Within transition-state theory on ωB97M-V//r²SCAN+rVV10, butylphosphonic acid adsorbed on amorphous Al$_{2}$O$_{3}$ with 7.2 OH/nm² (in-plane cell area 1.11 nm²) (remark: not checked against measurements; one patch of a glass that a learned potential made; the slab has a lower form) is found to have an Arrhenius activation energy of molecular desorption at 250 °C of 2.52 eV, a base-10 logarithm of the rate constant for desorption of the intact molecule in s⁻¹ at 150 °C of -7.9, a base-10 logarithm of the rate constant for desorption of the intact molecule in s⁻¹ at 250 °C of -2.1, a base-10 logarithm of the rate constant for desorption of the intact molecule in s⁻¹ at 350 °C of 1.8 and a base-10 logarithm of the rate constant for desorption of the intact molecule in s⁻¹ at 450 °C of 4.6.
Within r2SCAN, the $\mathrm{Pt_{i}}$ defect in β-trisilicon tetranitride (spin magnetic moments of 0 and 1 μB in charge states +2 and +1, respectively) (remark: the spin is unsure; a lower electronic state was found; such values missed their lab check) is found to have an emission FWHM at 0 K for electron capture in charge state +2 of 0.62 eV.
O at the Ir/TiN coincidence phase boundary with (111) planes facing each other and Ti-terminated TiN (one solute atom per 1.02 nm², with TiN strained 0.8% and 0.8% to fit a 16:13 surface-cell match at 13.9° rotation) was studied in r2SCAN (remark: this method missed its lab check; an idealized interface, with no sites tried inside the TiN; the conductor would break within itself first), where its Rice-Wang strengthening energy per solute atom (positive = strengthening, negative = embrittling), solute remaining on the TiN surface equals -4.24 eV and its solute-induced change in the work of separation per unit area, with the solute left on the TiN fracture surface equals -0.66 J m⁻².
Within LAK with a full core hole on r²SCAN geometries, an O atom (neighbours Ga at 1.85 Å (which has 4 O), Ga at 1.97 Å (5 O), In at 2.10 Å (5 O)) in non-crystalline In–Ga–Zn oxide with [In]:[Ga]:[Zn] = 1:2:1 (non-defective cell, melt-quench realization 2, spectrum broadened by 1 eV, photon energies calibrated using the experimental ZnO peak) (remark: not checked against measurements; a learned potential made the glass) is found to have a maximum cross-section σ$_{max}$ of the 1st of 2 O K-edge absorption peaks of 0.86 Mb and an absolute height of the 2nd of 2 peaks in the oxygen K-edge absorption spectrum of 1.06 Mb.
SiF(ads) on δ-Ni$_{2}$Si(100), Ni termination, axes chosen so that b < a < c (slab cell with a surface area of 1.05 nm²) was studied in rev-vdW-DF2 (remark: the surface itself rearranges; at best metastable in rev-vdW-DF2), where its φ (coverage 15.3 nm⁻²) equals 6.40 eV and its adsorbate Bader charge, averaged over the adlayer, at 15.3 adsorbates/nm² equals 0.23 e.
CH$_{2}$CH(CH$_{2}$)O* → CH$_{2}$CH(CH)O* + H* on Rh(211) was studied in optB88-vdW//rev-vdW-DF2 (remark: the same calculation in rev-vdW-DF2 missed its lab check), where its E$_{TS}$ − E$_{IS}$, with the adsorbed reactant as initial state equals 0.40 eV.
Within HSE06 on r²SCAN geometries, an O atom (bonded to 1 Ga and 2 Zn; 2.55 Å from the defect) at interstitial H (charge -1; as H on metal; nearest metals Zn at 1.7 Å, Zn at 1.7 Å, Zn at 2.6 Å, Zn at 2.8 Å and Zn at 3.3 Å) in InGaZnO$_{4}$ with an amorphous structure (remark: such values missed their lab check; a learned potential made the glass; usually not the lowest form at this charge; includes a lasting rearrangement of the glass) is found to have a ¹⁷O C_Q of 5.99 MHz.
the surface reaction CHCHCHCH(ads) + O(ads) → CHCHCHC(ads) + OH(ads) on Ru(0001) was studied in r²SCAN+rVV10//rev-vdW-DF2 (remark: not checked against measurements), where its ΔE$_{r}$ (each adsorbed species calculated separately) equals 0.40 eV.
Within rev-vdW-DF2, conversion of the ring species cyclo[C(CH$_{2}$CH$_{3}$)CH$_{2}$CH$_{2}$CH$_{2}$CH$_{2}$CH$_{2}$]* to cyclo[C(CH$_{2}$CH$_{3}$)CH$_{2}$CH$_{2}$CH$_{2}$CH$_{2}$CH]* with release of H* onto Mo(111) (remark: this method missed its lab check) is found to have an E$_{TS}$ − E$_{IS}$, with the adsorbed reactant as initial state of 0.26 eV.
Au on Si's site next to interstitial F in diamond cubic Si (Fd-3m) (charge -1, C1 but nearly Cs symmetry, local vibrational mode: the only one, mainly a stretch of Si-F) was studied in r2SCAN, where its isotopic shift Δν in the harmonic approximation (³⁰Si relative to ²⁸Si at a site 1.63 Å from the F of the defect) equals -10.0 cm-1.
the GeClBr$_{2}$⁺ + Br + 2e⁻ channel in electron ionization of gaseous GeClBr$_{3}$ was studied in r²SCAN-D4//ωB97X-D3(BJ) (remark: not checked against measurements), where its minimum energy thermochemically required for the reaction at 0 K equals 11.35 eV.
Within transition-state theory on r²SCAN+rVV10, the reaction MoCl5 → MoCl4* + Cl* at a full inhibitor layer of 3-hexyne (bound by hexyne + H* → C6H11*; 2.7 per nm²) on model native oxide of Mo: a-MoO$_{3}$, 4.1 OH nm⁻² (1.46 nm² slab cell, gas phase at 10 Pa) (remark: not checked against measurements; a product has no bond to the surface, and might desorb; a surface atom is drawn up, over an unknown barrier; an unconfirmed saddle; may be too low, as electrons probably enter the slab's coarsely sampled conduction band; one patch of a glass that a learned potential made; with estimated vibrations) is found to have a base-10 logarithm of the reverse rate coefficient in s⁻¹ at 400 °C of 7.6.
Within r²SCAN-D4//ωB97X-D3(BJ), the gas-phase dissociative electron attachment e⁻ + AuCl(N2) → Au(N2)⁻ + Cl (remark: not checked against measurements) is found to have a minimum energy thermochemically required for the reaction at 0 K of 2.21 eV.
Ge on Y's site in YAG (Y3Al5O12) (Ia-3d) was studied in G0W0 from r²SCAN + r²SCAN relaxation energies (remark: the host's gap may be too narrow; not converged with the cell's size; not checked against measurements), where its transition level ε(+/−) measured from the VBM equals 3.67 eV.
Within r²SCAN on r²SCAN+rVV10 geometries, a surface O atom (bonded to Si, and to Hf of the adsorbate; 0.3 Å below the adsorbate-free surface's top heavy atom) beside the adsorbed product of the step O-HfCl3* + tBuOH → O-HfCl2(OtBu)* + HCl (earlier: HfCl4 binds at O-H and loses Cl as HCl) on α-cristobalite SiO$_{2}$(101) surface with 4.9 single silanol groups per nm² (adsorbate coverage of 0.61 per nm²) (remark: the product may have lower forms) is found to have a Bader effective charge of oxygen in the ground state of -1.44 e and an atoms-in-molecules (AIM) charge on O with the core vacancy present and its charge counted of -0.82 e.
Within transition-state theory on HSE06-D3(BJ)//r²SCAN+rVV10, the etch step F2(g) → F (on a further Si) + F (on its neighbour Si and a further Ge), with the surface's Si-Ge parted (the first reaction of F2 near the Si-Ge dimer bond of (*Ge)(*GeF)(*Si)SiF) on Si$_{0.5}$Ge$_{0.5}$(100)-(2×1), with one F on each dimer atom (Si site with initial d(Si–F) = 1.59 Å, d(Si–Si) = 2.36 Å, d(Si–Ge) = 2.39, 2.47 Å, 1.22 nm² supercell) (remark: r2SCAN+rVV10 missed its lab check on barriers; another bond may react more easily; one random arrangement of the alloy) is found to have a log10(rate/s⁻¹) per free site, from the gas at 1 Torr and 25 °C of -0.3, a log10(rate/s⁻¹) per free site, from the gas at 1 Torr and 250 °C of 1.1 and a log10(rate/s⁻¹) per free site, from the gas at 1 Torr and 600 °C of 1.9.
Within r2SCAN, germanium (Fd$\bar{3}$m, no. 227) (under (001)[110] shear, all other stress components relaxed) is found to have a stiffness of the softest long-wavelength acoustic mode at a shear strain of 24.5% of 8.2 GPa.
gaseous InMe(CF3) (name: methyl(trifluoromethyl)indium) was studied in ωB97X-D3(BJ), where its shortest distance from the central indium atom to a ligand carbon atom equals 2.175 Å, its longest In–C distance from the central atom to a ligand equals 2.262 Å and its θ_C-In-C equals 113 deg.
the breaking of the silicon-silicon bond in Si(OH)$_{3}$-SiH$_{3}$ (a molecular model of silicon) by the OH⁻ ion in water (with 6 extra explicit water molecules and 1 M etchant, via an associative route) was studied in ωB97M-V/SMD//B3LYP-D4 (remark: this method missed its lab check), where its Gibbs free energy barrier at 25 °C (largest rise from the reactants or any preceding minimum) equals 55.3 kJ/mol, its log10(k$_{Eyring}$/s⁻¹) per bond at 25 °C with 1 mol/L etchant equals 3.1 and its log10 of the dilute-limit bimolecular TST rate constant per bond in M⁻¹ s⁻¹ at 25 °C equals 7.1.
rock-salt hafnium(IV) carbide was studied in rev-vdW-DF2, where its average volume per atom equals 12 Å³/atom.
gaseous OCH3 (name: methoxy radical) was studied in CCSD(T)//ωB97X-D3(BJ) (remark: not checked against measurements), where its vertical ionization potential equals 10.87 eV, its ionization energy (adiabatic, cation rearranged) equals 7.14 eV, its vertical electron affinity (VEA) equals 1.36 eV and its vertical detachment energy (VDE) of the anion equals 1.68 eV.
the bcc W(110) / one sheet of 2H-TaS2 / bcc W(110) junction (bottom first, surface-cell ratio 11:8:11, strained no more than 2%, each crystal rotated 11° then 11° from the previous one measured between close-packed rows, zigzag rows of the sheet) was studied in PBEsol + Landauer transport (remark: the same calculation in r2SCAN missed its lab check on sharp joins of pure metals; an idealized interface), where its specific resistance equals 6.75 fΩ m², its ⟨R⟩, average electron reflection probability equals 86.0 % and its ballistic Landauer conductance per unit area equals 0.1273 ×10¹⁵ S/m².
Si-substituted Hf$_{0.5}$Zr$_{0.5}$O$_{2}$ with the tetragonal P42/nmc structure and an Si cation fraction of 6.25% (fully relaxed, single Hf$_{15}$Zr$_{15}$Si$_{2}$O$_{64}$ SQS) was studied in PBEsol (remark: not checked against measurements; the tetragonal cell is distorted, and is tetragonal only on average), where its shortest edge length of the pseudo-cubic unit cell equals 5.035 Å, its middle pseudocubic lattice parameter equals 5.054 Å and its longest pseudocubic axis equals 5.186 Å.
the gas-phase DEA reaction SnHBr$_{3}$ + e⁻ → SnHBr$_{2}$⁻ + Br was studied in r²SCAN-D4//ωB97X-D3(BJ) (remark: not checked against measurements), where its minimum energy thermochemically required for the reaction at 0 K equals -0.08 eV.